Simulation summary

PET-MAD-S 1.6 (machine-learned potential) gives V_N× (next to 3 Ta and 3 W) in TaW2N3 [P-6m2, No. 187] (24-atom supercell, elemental reference states) a ΔEf of 1.37 eV.
PET-OMAD-S (machine-learned potential) gives V_Au× (next to 9 Au and 3 Sb) in Au5Sb [R32, No. 155] (24-atom supercell, Sb-rich conditions) a ΔEf of 0.33 eV.